DFT results

With LDA, we obtain for a freestanding sheet of AuI (remark: doubtful: it relaxed to a cell whose proportions differ from the given one's by over 8%) a theoretical smallest direct gap of 1.689 eV.